Computed values

PET-MAD-S 1.6 (machine-learned potential) gives the (100) surface plane of AlGaNAs in Pmn21 (film 3.5 angstroms in thickness) an E_surf of 0.58 J m⁻².

PBEsol predicts that the (100) surface plane of Pb2CsF5 in I4/mmm (film 7.1 angstroms in thickness) (remark: doubtful: the cell's symmetry or starting geometry may have kept it from a lower structure) has an E_surf of 0.34 J m⁻².

PBEsol gives the (010) surface plane of Ag2Mg5Ca in Immm (film 4.3 angstroms in thickness) an E_surf of 0.83 J m⁻².

optPBE-vdW predicts that the (010) surface of PdAuAg4 in C2/m (8.1 Å film) (remark: doubtful: it includes the strain energy of another functional's geometry) has an E_surf of 1.08 J m⁻².

PBEsol gives the (11-20) surface of InAl3As3Sb in R3m (6.3 Å film) an E_surf of 0.68 J m⁻².

r²SCAN+rVV10 gives the (10-10) surface of Ru3Ir2Co in P-3m1 (4.6 Å film) (remark: doubtful: it includes the strain energy of another functional's geometry) an E_surf of 3.30 J m⁻².

r2SCAN predicts that the (001) surface of UPO4Cl in Cmcm (3.5 Å film) has an E_surf of 0.67 J m⁻².

MACE-MPA-0 (machine-learned potential) predicts that the (10-10) surface of Na6OTe2 in P-3m1 (11.8 Å film) has an E_surf of 0.35 J m⁻².

PBEsol predicts that the (010) surface plane of TbSeO3Cl in Pnma (film 3.5 angstroms in thickness) has an E_surf of 0.42 J m⁻².

HSE06 gives the (001) surface plane of Ru4YP2 in P42/mnm (film 9.4 angstroms in thickness) (remark: doubtful: it includes the strain energy of another functional's geometry) an E_surf of 2.45 J m⁻².

PET-OMat-S (machine-learned potential) gives the (11-20) surface of BaSrTe2 in R-3m (9.6 Å film) an E_surf of 0.49 J m⁻².

PET-OMAD-S+D3(BJ) (machine-learned potential) predicts that the (10-11) surface plane of BaNa4As2 in R-3m (film 12.8 angstroms in thickness) has an E_surf of 0.69 J m⁻².